Simulation summary

compound  space group  system  theory  remark  surface energy [J/m^2]
ZnTiN2  #9  (001) facet  r²SCAN+rVV10  may be polar  2.03
BiTe  #166  (0001) facet  DFT-r2SCAN  -  0.04
Ta9Au2  #139  (001) facet  DFT-r2SCAN  -  2.01
Cs2CaCl4  I4/mmm  (100) surface  DFT-r2SCAN  -  0.20
KAgGaAlO4  #7  (011) facet  DFT-r2SCAN  may be polar  1.02
Mg2Sn3Se6S2  #198  (100) facet  r²SCAN+rVV10  -  0.32
Sc4RhSn4  #12  (11-5) facet  DFT-r2SCAN  -  0.94
MoZn  #67  (001) facet  DFT-PBEsol  -  1.04